Formula, System, Method, Remark, Result
amorphous HfO₂ surface bearing 6.7 OH groups per nm², "tricarbonyl(trimethylenemethane)ruthenium adsorbed on a full inhibitor layer of trimethoxy(propyl)silane (bound by Si(nPr)(OMe)3 + H* → SiC5H13O2* + CH4O; 2.5 per nm²), less one molecule per cell,, 1.19 nm² cell", transition-state theory on r2SCAN+rVV10, not checked against measurements; one patch of a glass that a learned potential made; with estimated vibrations, Arrhenius activation energy of molecular desorption (250 °C) 0.59 eV; log10 of the prefactor of molecular desorption in s⁻¹ (250 °C) 17.6; log10 of the rate constant of molecular desorption in s⁻¹ (150 °C) 10.5; log10 of the rate constant of molecular desorption in s⁻¹ (250 °C) 11.9; log10 of the rate constant of molecular desorption in s⁻¹ (350 °C) 12.8
amorphous Al2O3 with 7.2 OH per nm², "MoO2Cl2 adsorbed on a full inhibitor layer of 1,2-ethanedithiol (bound by ethanedithiol + OH* → C2H5S2* + H2O; 2.7 per nm²), less one molecule per cell,, 1.11 nm² cell", transition-state theory on ωB97M-V//r2SCAN+rVV10, not checked against measurements; one patch of a glass that a learned potential made; the slab has a lower form; with estimated vibrations, Arrhenius activation energy of molecular desorption (400 °C) 1.41 eV; log10 of the rate constant of molecular desorption in s⁻¹ (250 °C) 5.2; log10 of the rate constant of molecular desorption in s⁻¹ (400 °C) 8.2; log10 of the rate constant of molecular desorption in s⁻¹ (550 °C) 10.1
bare Ru(0001) slab, "RuO4 adsorbed on a full inhibitor layer of methanethiol (bound by MeSH → CH3S* + ½ H2; 6.3 per nm²), 1.57 nm² cell", transition-state theory on rev-vdW-DF2//r2SCAN+rVV10, "not checked against measurements; the adsorbed precursor is ionized, so this holds only at about one per cell; with estimated vibrations", Arrhenius activation energy of molecular desorption (250 °C) 1.15 eV; log10 of the rate constant of molecular desorption in s⁻¹ (150 °C) 1.6; log10 of the rate constant of molecular desorption in s⁻¹ (250 °C) 4.3; log10 of the rate constant of molecular desorption in s⁻¹ (350 °C) 6.1
amorphous Si3N4 with 4.3 NH2 and 4.3 NH per nm², "trimethoxy(propyl)silane adsorbed, 1.16 nm² cell", transition-state theory on r2SCAN+rVV10, not checked against measurements; one patch of a glass that a learned potential made; the slab has a lower form, Arrhenius activation energy of molecular desorption (250 °C) 0.80 eV; log10 of the prefactor of molecular desorption in s⁻¹ (250 °C) 19.6; log10 of the rate constant of molecular desorption in s⁻¹ (150 °C) 10.0; log10 of the rate constant of molecular desorption in s⁻¹ (250 °C) 11.8; log10 of the rate constant of molecular desorption in s⁻¹ (350 °C) 13.1
"amorphous SiO₂ with a methylated surface, used as a model of SiOCH, having 2.8 Si-CH₃ and 1.4 OH per square nanometer", "imidazole adsorbed, 1.45 nm² cell", transition-state theory on r2SCAN+rVV10, not checked against measurements; one patch of a glass that a learned potential made; the slab may have a lower form, Arrhenius activation energy of molecular desorption (250 °C) 0.99 eV; log10 of the prefactor of molecular desorption in s⁻¹ (250 °C) 17.5; log10 of the rate constant of molecular desorption in s⁻¹ (150 °C) 5.8; log10 of the rate constant of molecular desorption in s⁻¹ (250 °C) 8.0; log10 of the rate constant of molecular desorption in s⁻¹ (350 °C) 9.5; log10 of the rate constant of molecular desorption in s⁻¹ (450 °C) 10.6
wurtzite CoO(0001) with 5.7 bridging OH per nm² (a model of cobalt's native oxide), "MoOF4 adsorbed, 1.40 nm² cell", transition-state theory on HSE06-D3(BJ)//r2SCAN+rVV10, not checked against measurements; includes a rearrangement of the surface, Arrhenius activation energy of molecular desorption (250 °C) 2.73 eV; log10 of the rate constant of molecular desorption in s⁻¹ (150 °C) -14.9; log10 of the rate constant of molecular desorption in s⁻¹ (250 °C) -8.7; log10 of the rate constant of molecular desorption in s⁻¹ (350 °C) -4.5; log10 of the rate constant of molecular desorption in s⁻¹ (450 °C) -1.5
bare W(110), "bis(ethylbenzene)molybdenum adsorbed, 1.13 nm² cell", transition-state theory on r2SCAN+rVV10, "a lower, reacted state exists; a structure isn't fully relaxed; crowded by its periodic images; the adsorbed molecule has a nearly broken bond", Arrhenius activation energy of molecular desorption (250 °C) 4.79 eV; log10 of the prefactor of molecular desorption in s⁻¹ (250 °C) 18.0; log10 of the rate constant of molecular desorption in s⁻¹ (150 °C) -39.1; log10 of the rate constant of molecular desorption in s⁻¹ (250 °C) -28.1; log10 of the rate constant of molecular desorption in s⁻¹ (350 °C) -20.8; log10 of the rate constant of molecular desorption in s⁻¹ (450 °C) -15.5
"Si0.5Ge0.5(100), with OH on each dimer's Si and H on its Ge, on alternate sides of the row", "(dimethylamino)trimethylsilane adsorbed, 1.22 nm² cell", transition-state theory on ωB97M-V//r2SCAN+rVV10, not checked against measurements; one random arrangement of the alloy, Arrhenius activation energy of molecular desorption (250 °C) 0.73 eV; log10 of the rate constant of molecular desorption in s⁻¹ (150 °C) 9.3; log10 of the rate constant of molecular desorption in s⁻¹ (250 °C) 11.0; log10 of the rate constant of molecular desorption in s⁻¹ (350 °C) 12.1; log10 of the rate constant of molecular desorption in s⁻¹ (450 °C) 12.9
bare TiN(100), "1,3-dimethylimidazol-2-ylidene adsorbed, 1.16 nm² cell", transition-state theory on optB88-vdW//r2SCAN+rVV10, not checked against measurements, Arrhenius activation energy of molecular desorption (250 °C) 1.41 eV; log10 of the rate constant of molecular desorption in s⁻¹ (150 °C) 0.9; log10 of the rate constant of molecular desorption in s⁻¹ (250 °C) 4.1; log10 of the rate constant of molecular desorption in s⁻¹ (350 °C) 6.3; log10 of the rate constant of molecular desorption in s⁻¹ (450 °C) 7.8
amorphous TiO₂ surface bearing 4.1 OH groups per nm², "tetrakis(dimethylamido)hafnium adsorbed on a full inhibitor layer of bis(dimethylamino)dimethylsilane (bound by SiMe2(NMe2)2 + H* → SiC4H12N* + C2H7N; 2.0 per nm²), 1.46 nm² cell", transition-state theory on optB88-vdW//r2SCAN+rVV10, not checked against measurements; one patch of a glass that a learned potential made; with estimated vibrations, Arrhenius activation energy of molecular desorption (250 °C) 1.05 eV; log10 of the rate constant of molecular desorption in s⁻¹ (150 °C) 6.6; log10 of the rate constant of molecular desorption in s⁻¹ (250 °C) 9.0; log10 of the rate constant of molecular desorption in s⁻¹ (350 °C) 10.6
amorphous Ta₂O₅ surface bearing 4.7 OH groups per nm², "dichlorobis(cyclopentadienyl)hafnium adsorbed, 1.27 nm² cell", transition-state theory on r2SCAN+rVV10, not checked against measurements; one patch of a glass that a learned potential made; the slab has a lower form, Arrhenius activation energy of molecular desorption (250 °C) 1.37 eV; log10 of the prefactor of molecular desorption in s⁻¹ (250 °C) 18.3; log10 of the rate constant of molecular desorption in s⁻¹ (150 °C) 2.0; log10 of the rate constant of molecular desorption in s⁻¹ (250 °C) 5.1; log10 of the rate constant of molecular desorption in s⁻¹ (350 °C) 7.2; log10 of the rate constant of molecular desorption in s⁻¹ (450 °C) 8.7
a-WO₃ surface (4.1 OH nm⁻²) representing the native oxide of tungsten, "HfCl4 adsorbed on a full inhibitor layer of acetic acid (bound by AcOH + OH* → C2H3O2* + H2O; 3.4 per nm²), 1.46 nm² cell", transition-state theory on r2SCAN+rVV10, not checked against measurements; one patch of a glass that a learned potential made; with estimated vibrations, Arrhenius activation energy of molecular desorption (250 °C) 1.39 eV; log10 of the prefactor of molecular desorption in s⁻¹ (250 °C) 18.3; log10 of the rate constant of molecular desorption in s⁻¹ (150 °C) 1.7; log10 of the rate constant of molecular desorption in s⁻¹ (250 °C) 4.9; log10 of the rate constant of molecular desorption in s⁻¹ (350 °C) 7.0
bare Pt(111), "MoCl5 adsorbed on a full inhibitor layer of bis(dimethylamino)dimethylsilane (bound by SiMe2(NMe2)2 → SiC6H17N2* + ½ H2; 1.2 per nm²), less one molecule per cell,, 1.67 nm² cell", transition-state theory on rev-vdW-DF2//r2SCAN+rVV10, not checked against measurements; its electronic state is in doubt; with estimated vibrations, Arrhenius activation energy of molecular desorption (400 °C) 2.85 eV; log10 of the rate constant of molecular desorption in s⁻¹ (250 °C) -9.3; log10 of the rate constant of molecular desorption in s⁻¹ (400 °C) -3.2; log10 of the rate constant of molecular desorption in s⁻¹ (550 °C) 0.7
bare Mo(110) slab, "tetrakis(dimethylamido)hafnium adsorbed on a full inhibitor layer of (dimethylamino)trimethylsilane (bound by SiMe3(NMe2) → SiC5H14N* + ½ H2; 2.0 per nm²), less one molecule per cell,, 1.54 nm² cell", transition-state theory on rev-vdW-DF2//r2SCAN+rVV10, not checked against measurements; with estimated vibrations, Arrhenius activation energy of molecular desorption (250 °C) 2.12 eV; log10 of the rate constant of molecular desorption in s⁻¹ (150 °C) -2.2; log10 of the rate constant of molecular desorption in s⁻¹ (250 °C) 2.6; log10 of the rate constant of molecular desorption in s⁻¹ (350 °C) 5.9
bare C54-phase TiSi₂(001), "bis(2,4-dimethylpentadienyl)ruthenium adsorbed, 1.57 nm² cell", transition-state theory on r2SCAN+rVV10, not checked against measurements; crowded by its periodic images; includes a rearrangement of the surface; the adsorbed molecule has a nearly broken bond; the slab has a lower form, Arrhenius activation energy of molecular desorption (250 °C) 3.73 eV; log10 of the prefactor of molecular desorption in s⁻¹ (250 °C) 18.5; log10 of the rate constant of molecular desorption in s⁻¹ (150 °C) -25.9; log10 of the rate constant of molecular desorption in s⁻¹ (250 °C) -17.4; log10 of the rate constant of molecular desorption in s⁻¹ (350 °C) -11.7; log10 of the rate constant of molecular desorption in s⁻¹ (450 °C) -7.5
OH-terminated a-MoO₃ (4.1 OH/nm²) as a model for molybdenum native oxide, "MoCl5 adsorbed, 1.46 nm² cell", transition-state theory on optB88-vdW//r2SCAN+rVV10, not checked against measurements; one patch of a glass that a learned potential made, Arrhenius activation energy of molecular desorption (250 °C) 1.11 eV; log10 of the rate constant of molecular desorption in s⁻¹ (150 °C) 4.3; log10 of the rate constant of molecular desorption in s⁻¹ (250 °C) 6.8; log10 of the rate constant of molecular desorption in s⁻¹ (350 °C) 8.5; log10 of the rate constant of molecular desorption in s⁻¹ (450 °C) 9.7
"monoclinic ZrO₂(-111), hydroxylated (4.5 bridging OH per nm²)", "H2 adsorbed on a full inhibitor layer of butylphosphonic acid (bound by BuPO3H2 + OH* → PC4H10O3* + H2O; 4.5 per nm²), 1.33 nm² cell", transition-state theory on optB88-vdW//r2SCAN+rVV10, r2SCAN+rVV10 missed its lab check on layers' densities and losses; the reference surface relaxed to a lower form, Arrhenius activation energy of molecular desorption (250 °C) 0.01 eV; log10 of the rate constant of molecular desorption in s⁻¹ (150 °C) 11.5; log10 of the rate constant of molecular desorption in s⁻¹ (250 °C) 11.5; log10 of the rate constant of molecular desorption in s⁻¹ (350 °C) 11.5; log10 of the rate constant of molecular desorption in s⁻¹ (450 °C) 11.5
"hydroxylated wurtzite ZnO(0001), with 5.6 bridging OH per nm²", "RuO4 adsorbed, 1.08 nm² cell", transition-state theory on HSE06-D3(BJ)//r2SCAN+rVV10, not checked against measurements; includes a rearrangement of the surface; the polar slab has an unscreened field, Arrhenius activation energy of molecular desorption (250 °C) 0.88 eV; log10 of the rate constant of molecular desorption in s⁻¹ (150 °C) 6.8; log10 of the rate constant of molecular desorption in s⁻¹ (250 °C) 8.8; log10 of the rate constant of molecular desorption in s⁻¹ (350 °C) 10.2; log10 of the rate constant of molecular desorption in s⁻¹ (450 °C) 11.1
bare Co(0001) slab, "H2O adsorbed on a full inhibitor layer of bis(dimethylamino)dimethylsilane (bound by SiMe2(NMe2)2 → SiC6H17N2* + ½ H2; 0.7 per nm²), 1.47 nm² cell", transition-state theory on optB88-vdW//r2SCAN+rVV10, r2SCAN+rVV10 missed its lab check on layers' densities and losses, Arrhenius activation energy of molecular desorption (250 °C) 0.31 eV; log10 of the rate constant of molecular desorption in s⁻¹ (150 °C) 11.3; log10 of the rate constant of molecular desorption in s⁻¹ (250 °C) 12.0; log10 of the rate constant of molecular desorption in s⁻¹ (350 °C) 12.5; log10 of the rate constant of molecular desorption in s⁻¹ (450 °C) 12.8